triclinic P5N5Br10 (P-1, triclinic) was studied in r2SCAN+rVV10, where its electron effective mass at 6° from the a axis equals 1.6 m_0, its m_e* at 13° from [1−11] equals 6.8 m_0 and its m_e* at 17° from [011] equals 9.4 m_0.
Within r2SCAN+rVV10, tetragonal Y5AuTe4 (I4/m, tetragonal) is found to have a 450 nm reflectance of 26 %, a 550 nm reflectance of 30 %, a 633 nm reflectance of 36 % and a 650 nm reflectance of 37 %.
monoclinic ScCu3Ge2 (C2/m, monoclinic) was studied in r2SCAN, where its occupation n_4p per Ge atom equals 3.4 and its occupied Ge 4p band center relative to the Fermi level equals -3.65 eV.
rhombohedral Ba2Ca2Mg15 (R-3m, rhombohedral) was studied in r2SCAN, where its occupation n_5p per Ba atom equals 6.0 and its occupied Ba 5p band center relative to the Fermi level equals -13.95 eV.
Within HSE06, Na3Li3MnI8 (R-3m) is found to have a computed bandgap energy of 4.2 eV.
Within r2SCAN, orthorhombic Y3SiO (Pnma, orthorhombic) is found to have a density of states at the Fermi level of 0.29 per eV per atom.
Within r2SCAN+U, rhombohedral Rb2Pu(BO3)2 (R-3m, rhombohedral) is found to have a μ_0M_s of 0.28 T.
hexagonal K6Na3GaSb4 (P63/mmc, hexagonal) was studied in r2SCAN+rVV10, where its atomic volume equals 33 Å³/atom.
monoclinic Sr2Pd2Ag3 (C2/m, monoclinic) was studied in r2SCAN, where its 450 nm reflectance equals 44 %, its 550 nm reflectance equals 47 %, its 633 nm reflectance equals 52 % and its 650 nm reflectance equals 52 %.
Within HSE06, cubic ordered Rb0.25Li0.75ZnF3 (Im-3, cubic) is found to have a computed bandgap energy of 6.7 eV.
monoclinic Cs2PaBr2Cl4 (C2/m, monoclinic) was studied in r2SCAN+rVV10, where its convex hull distance ΔE_hull equals 3 meV/atom, its cohesive energy equals 4.12 eV per atom, its crystal density equals 4.36 g/cm^3 and its ΔH_f (incl. SOC) equals -2.272 eV per atom.
trigonal Cs3GdSb2O6 (P-3m1, trigonal) was studied in r2SCAN, where its magnetic moment equals 0.6 Bohr magnetons per atom.